First-principles data

At the r2SCAN+rVV10 level, ordered W0.75Mo0.25Se0.5S1.5 (space group P3m1) shows a shear elastic modulus of 41.3 GPa, an elastic modulus of 100 GPa, a Poisson's ratio of 0.21, a ρ of 7.38 g cm⁻³, a bulk modulus (K) of 40.7 GPa and a universal anisotropy factor A_U of 5.6.